First-principles data

[DFT-PBEsol] α-cristobalite SiO2(101) slab bearing 4.9 single silanols (≡Si-OH) per square nanometer of surface, band of the Si-O stretch of OH bonded to Si (mixed with the motion of the slab's own bonds; the lower in wavenumber of 2 such; one mode per cell) at the reacting site before the step O-HfCl3* + HCOOH → O-HfCl2(O2CH)* + HCl (earlier: HfCl4 binds at O-H and loses Cl as HCl), 1.6 nm² cell (remark: not checked against measurements): per-cell infrared absorption intensity for light polarized normal to the surface = 80 km/mol
[DFT-PBEsol] 2×1-reconstructed (100) face of silicon with one hydrogen atom chemisorbed on every dimer atom, band of the C-C stretch of CH3 bonded to C (mixed with the N-C stretch of CH3 bonded to N; N-C stretch of CH2 bonded to C and N; the 2nd highest in wavenumber of 3 such; one mode per cell) at the reacting site after the step Si-H* + Hf(NEtMe)4 → Si-Hf(NEtMe)3* + HNEtMe, 1.2 nm² cell (remark: not checked against measurements; the product may have lower forms): per-cell infrared absorption intensity for light polarized normal to the surface = 0.2 km/mol
[DFT-PBEsol] Ru(0001), with a quarter layer of O in hcp hollows (2×2), band of the antisymmetric Hf-N stretch of N bonded to two C and Hf (mixed with the skeletal bend at N bonded to two C and Hf; rock of CH3 bonded to N; one mode per cell) at the reacting site after the step Hf(NMe2)4 → Hf(NMe2)3* + NMe2*, 1.0 nm² cell (remark: not checked against measurements; the product may have lower forms): per-cell infrared absorption intensity for light polarized normal to the surface = 1.4 km/mol
[DFT-PBEsol] hydroxyl-covered (0001) face of alpha-Al2O3 with 15.3 bridged OH groups/nm², band of the symmetric C-H stretch of CH2 bonded to C and Si (one mode per cell) at the reacting site after the step O-H* + Si(nPr)Cl3 → O-Si(nPr)Cl2* + HCl, 1.4 nm² cell (remark: not checked against measurements; the product may have lower forms; rough, from few k-points): infrared intensity per cell, sum of the two in-plane polarizations = 4.4 km/mol
[DFT-PBEsol] amorphous InGaZnO4 with a surface OH density of 6.9 nm⁻², band of the bend of OH bonded to Ga and In (the 2nd highest in wavenumber of 3 such; one mode per cell) at the reacting site after the step O-H* + AlMe3 → O-AlMe2* + CH4, 1.2 nm² cell (remark: not checked against measurements; one small patch, and a learned potential made the glass; the product may have lower forms; rough, from few k-points): infrared intensity per cell, sum of the two in-plane polarizations = 130 km/mol
[rev-vdW-DF2] hydroxylated monoclinic HfO2(001) (bridging OH density 7.6 nm⁻²), band of the skeletal bend at Hf bonded to six O (mixed with the Mo-O stretch of O bonded to two Hf and Mo; skeletal bend at Mo bonded to Cl and five O; one mode per cell) at the reacting site before the step O-H* + O-MoO2Cl* → (O)2MoO2* + HCl (earlier: MoO2Cl2 binds at O-H and loses Cl as HCl), 1.1 nm² cell (remark: not checked against measurements; less sure, as it couples to atoms that were held): per-cell infrared absorption intensity for light polarized normal to the surface = 30 km/mol
[rev-vdW-DF2] bare W(110), band of the symmetric W-C stretch of C bonded to Mo, O and three W (mixed with the skeletal bend at C bonded to Mo, O and three W; the lower in wavenumber of 2 such; one mode per cell) at the reacting site after the step Mo(CO)6 → Mo(CO)5* + CO*, 1.1 nm² cell (remark: not checked against measurements; the product may have lower forms): per-cell infrared absorption intensity for light polarized normal to the surface = 9.2 km/mol
[DFT-PBEsol] clean (111) surface of iridium, band of the symmetric Ga-C stretch of CH3 bonded to Ga (one mode per cell) at the reacting site after the step GaMe3 → GaMe2* + Me*, 1.0 nm² cell (remark: not checked against measurements; the product may have lower forms): per-cell infrared absorption intensity for light polarized normal to the surface = 2.4 km/mol
[DFT-PBEsol] bare anatase (101) face of TiO2, band of the Mo-O stretch of O bonded to Mo and two Ti (one mode per cell) at the reacting site before the step MoO2Cl* → MoO2* + Cl* (earlier: MoO2Cl2 dissociates at its bond to Cl), 1.2 nm² cell (remark: not checked against measurements): per-cell infrared absorption intensity for light polarized normal to the surface = 58 km/mol
[DFT-PBEsol] NH2/NH-terminated β-Si3N4(0001) (6.0 NH2 nm⁻², 6.0 NH nm⁻²), band of the antisymmetric N-C stretch of CH3 bonded to N (one mode per cell) at the reacting site after the step N-H* + SiMe2(NMe2)2 → N-SiMe2(NMe2)* + HNMe2, 1.5 nm² cell (remark: not checked against measurements; the product may have lower forms): per-cell infrared absorption intensity for light polarized normal to the surface = 3.0 km/mol